Calculated properties

Formula  Symmetry  Functional  Modulus of rigidity (G) [GPa]  E-modulus [GPa]  Lateral contraction ratio ν  Mass density [g cm⁻³]  Bulk modulus [GPa]  Elastic anisotropy (universal index)
Ca₄AuZn₃  Pmm2  r2SCAN  16.6  43.5  0.31  4.43  38.5  0.51
Ta₃Mo₃N₄  P4mm  r2SCAN  179  455  0.27  12.7  329  0.37
La₃Sc₂  R-3m  r2SCAN  20.1  49.5  0.23  5.27  30.6  1.8
Mg2Ru5AlP2  P4/mbm  r2SCAN  95.5  245  0.28  7.50  186  0.09
MnSnSb  Fmmm  r2SCAN  23.7  62.6  0.32  7.56  58.7  2.3
Zr₂PdAs₂  P6₃/mmc  r2SCAN  52.8  141  0.33  7.71  135  0.51
IrPd₃In₄  P4/mmm  r2SCAN  41.6  114  0.37  11.7  148  2.1
pyrochlore Y₂V₂O₇  -  r2SCAN+U  97.2  253  0.30  5.20  211  0.12
Hf7ZrO16  P-1  r2SCAN  102  262  0.29  9.55  193  0.60
TiRu₃O₈  Immm  r2SCAN  102  269  0.32  6.28  254  2.3
Ge₂AsTe₄  C2/m  r2SCAN+rVV10  20.2  52.7  0.30  6.20  43.8  0.53
Ca₃Ag₂Sn₄  C2/m  r2SCAN  23.8  61.6  0.29  5.65  49.3  1.2
Cs₂RbMn₂F₇  I4/mmm  r2SCAN+U  20.0  52.3  0.31  4.61  45.2  0.70
Cr₂GeVS₆  R3  r2SCAN  56.1  141  0.25  3.99  95.2  0.28
Sc₂Ag₂In  P4/mbm  r2SCAN  38.0  99.3  0.31  6.79  84.6  0.52
RuIrGe₂  Pmc2₁  r2SCAN  97.1  252  0.30  12.2  202  0.19